{"formula": "ScYB4", "sg": "P6/mmm, No. 191", "case": "neutral Y vacancy, 24-site supercell, all Δμ = 0 relative to the elemental phases", "xc": "GGA-PBEsol", "defect formation energy [eV]": 4.39}
{"formula": "CuPdHf4", "sg": "P4/mmm, No. 123", "case": "neutral Pd vacancy, 54-site supercell, all Δμ = 0 relative to the elemental phases", "xc": "GGA-PBEsol", "defect formation energy [eV]": 2.28}
{"formula": "Pb7S5Se2", "sg": "I4/mmm, No. 139", "case": "neutral Pb antisite on the Se site, 28-site supercell, all Δμ = 0 relative to the elemental phases", "xc": "MS-PBEl", "remark": "doubtful: it includes the strain energy of another functional's geometry", "defect formation energy [eV]": 2.07}
{"formula": "CaBi2ZrO6", "sg": "R3", "case": "neutral Zr-on-Bi antisite (site 2 of 2), 30-atom cell, from the pure elements", "xc": "r²SCAN", "defect formation energy [eV]": -5.27}
{"formula": "CaMg2Cu2", "sg": "I4/mmm", "case": "neutral Cu interstitial, 25-atom cell, from the pure elements", "xc": "HSE", "remark": "doubtful: it includes the strain energy of another functional's geometry", "defect formation energy [eV]": 1.08}
{"formula": "Ga5InP6", "sg": "Pmm2, No. 25", "case": "neutral P vacancy (site 1 of 4), 24-site supercell, all Δμ = 0 relative to the elemental phases", "xc": "LDA", "remark": "doubtful: it includes the strain energy of another functional's geometry", "defect formation energy [eV]": 3.52}
{"formula": "Y2ZrO5", "sg": "C2/c", "case": "neutral Y vacancy, 32-atom cell, from the pure elements", "xc": "HSE", "defect formation energy [eV]": 14.03}
{"formula": "CuMgCa", "sg": "P31m, No. 157", "case": "neutral Mg vacancy, 27-site supercell, all Δμ = 0 relative to the elemental phases", "xc": "GGA-PBEsol", "defect formation energy [eV]": 1.12}
{"formula": "Mo8Ti2Ge3Si3", "sg": "P1, No. 1", "case": "neutral Ge vacancy (next to 2 Ge and 8 Mo), 32-site supercell, all Δμ = 0 relative to the elemental phases", "xc": "TM", "remark": "doubtful: it includes the strain energy of another functional's geometry", "defect formation energy [eV]": 1.45}
{"formula": "Mo14TaZr", "sg": "Cmmm, No. 65", "case": "neutral Mo vacancy (site 1 of 6), 32-site supercell, all Δμ = 0 relative to the elemental phases", "xc": "r²SCAN", "defect formation energy [eV]": 3.91}
{"formula": "SnSi11", "sg": "C222", "case": "neutral Li interstitial, 48-atom cell, Si-rich", "xc": "r²SCAN", "remark": "doubtful", "defect formation energy [eV]": 0.14}
{"formula": "Sn2ZnAg6", "sg": "Immm, No. 71", "case": "neutral Ag vacancy (10-fold site), 27-site supercell, all Δμ = 0 relative to the elemental phases", "xc": "GGA-PBEsol", "defect formation energy [eV]": 0.69}